MACE-MPA-0 (machine-learned potential) gives Ba3Sc2ZrSO8 (C2/m) (remark: doubtful: the cell and its end members may not have kept one structure) an energy of mixing from Ba3Sc2ZrO9 and Ba3Sc2ZrS9 in the P-3m1 structure of -40.24 meV/atom.
AM05 gives Ba₃O₄S₅Sc₂Zr (P1) (remark: doubtful: it includes the strain energy of another functional's geometry) an energy of mixing from Ba3Sc2ZrO9 and Ba3Sc2ZrS9 in the P-3m1 structure of -123.1 meV/atom.